Calculated properties

PET-OMat-S (machine-learned potential) gives InAl2BN4 (P2/m) a ΔE_f of -0.15 eV/atom.
rev-vdW-DF2 gives AlP2N3 (P-3m1) a ΔE_f of -0.01 eV/atom.
MACE-MPA-0 (machine-learned potential) gives Sc2GaAlN4 (I-4) a ΔE_f of -1.24 eV/atom.
r2SCAN gives Cs2KZrOF5 (I4mm) a ΔE_f of -3.41 eV/atom.